Calculated properties

With G0W0@ωB97X-D3(BJ)//ωB97X-D3(BJ), we obtain for gaseous C5F10O (name: perfluoro(3-methyl-2-butanone)) (remark: not checked against measurements) a vertical ionization energy from occupied level 18 (counted from the HOMO, degenerate levels as one) of 24.9 eV, a vertical ionization energy from occupied level 19 (counted from the HOMO, degenerate levels as one) of 25.5 eV, a vertical ionization energy from occupied level 20 (counted from the HOMO, degenerate levels as one) of 27.6 eV, a vertical ionization energy from occupied level 21 (counted from the HOMO, degenerate levels as one) of 34.8 eV and a vertical ionization energy from occupied level 22 (counted from the HOMO, degenerate levels as one) of 39.3 eV.